Calculated properties

## As4FeNi (R-3m), Ge_As defect (4-fold site), substitution level 1/16
PET-OMat-S (machine-learned potential) results
substitution energy E_sub: 0.00 eV

## CdMgO3Zn (Imm2)
MACE-MPA-0 (machine-learned potential) results
volume: 13.7 Å3/atom

## indium mononitride (InN) (F-43m), (110) surface plane, 5.3 Å thick film
PET-MAD-S 1.6 (machine-learned potential) results
specific surface energy: 1.55 J/m2

## NbS6Se6Sn4Zr (P3m1)
PBE+D3(BJ) results
crystallographic density D_x: 5.353 g/cm³
average nearest-neighbor distance: 2.618 angstrom
unit-cell edge length a: 3.668 angstrom
unit-cell edge length c: 35.27 angstrom
average distance between Nb and its 6 nearest neighbours: 2.638 angstrom
average distance between Zr and its 6 nearest neighbours: 2.671 angstrom

## MgAg2Al (Fm-3m)
DFT (PBE) results
near-Fermi-level density of states (DOS, window half-width ≈ 0.2 eV): 0.214 states/eV per atom
average Fermi velocity: 13.02 10⁵ m/s

## Al3GaO6 (R3), neutral O vacancy (site 1 of 2), 40-atom cell
DFT (PBEsol) results
average outward movement of the atoms coordinating the defect site: -0.032 angstrom
largest atomic shift in the host crystal: 0.151 angstrom

## Co2Fe (P-3m1), (0001) surface plane, 6.2 Å thick film
DFT (PBEsol) results
remark: doubtful: it includes the strain energy of another functional's geometry
specific surface energy: 2.82 J/m2

## GeNiPtSi (P2_1/m), (010) surface plane, 7.1 Å thick film
DFT (PBEsol) results
WF: 4.81 eV

## Al2CTe (R3m), (11-20) surface, 5.4 Å film
PBE+D3(BJ) results
remark: doubtful: it includes the strain energy of another functional's geometry
specific surface energy: 0.94 J/m2

## OTi2Zr (Cmmm), (100) surface plane, 7.0 Å thick film
DFT (r2SCAN) results
WF: 3.92 eV

## AsC2Mn2Na6O14P (Pm)
hybrid DFT (HSE06) results
max. atomic spin moment m_s: 4.596 μ_B

## ZrO2 (P42/nmc), (100) surface, 10.9 Å film
DFT (PBE) results
remark: doubtful: the cells may differ in a second way, such as a distortion that only some of them made, so their differences needn't come from the stated change
specific surface energy: 0.89 J/m2
experimental value: ZrO2 (tetragonal, P42/nmc): mean surface energy = 0.9 J/m² (powder, nanostructure, surface enthalpy, nanocrystalline, area from XRD crystallite size, oxide melt solution calorimetry)